When Nb8FeRh23 [P4/mmm] is calculated with DFT-PBEsol, the rigidity modulus is 157 GPa and the Young's modulus (Y) is 396 GPa.
We ran r²SCAN+rVV10 on orthorhombic BaLu₂O₄ [Pnma] and found that its average volume per atom is 15 Å3/atom.
We ran r²SCAN+rVV10 on monoclinic PbCu₂HgTeSe₃ [Cm] and found that its bulk modulus B is 56 GPa.
When a (001)-oriented surface of orthorhombic TlHgCl₃ [Pnma] is calculated with r²SCAN+rVV10, the surface energy per unit area is 0.2 J/m2.
We ran r²SCAN+rVV10 on cubic TiV₂O₄ [Fd3̄m] and found that its average volume per atom is 11 Å3/atom.
When SrCa2CdO4 [Cmmm] is calculated with DFT-HSE06, the calculated band-gap energy is 4.1 eV.
We ran DFT-HSE06 on monoclinic Hg₂ZnSe₃ [Cc] and found that its calculated lowest direct bandgap is 0.58 eV and its calculated E_g^SOC is 0.46 eV.
When monoclinic CsAuSiS₃ [C2/m] is calculated with DFT-HSE06, the calculated lowest direct bandgap is 3.21 eV and the calculated E_g^SOC is 2.79 eV.
We ran r²SCAN+rVV10 on a (010)-oriented surface of orthorhombic Dy₃Sb₂Te [Immm] and found that its work function is 3.3 eV.
When a (100)-oriented surface of orthorhombic YAl₂N₃ [Cmc2₁] is calculated with DFT-r2SCAN, the surface energy per unit area is 1.7 J/m2.
We ran an optimally tuned hybrid on cubic Mg(NO₃)₂ [Pa3̄] and found that its calculated band-gap energy is 8.5 eV.
When tetragonal Ga₄SnSb₂Te [I4̄2m] is calculated with DFT-HSE06, the calculated lowest direct bandgap is 0.79 eV.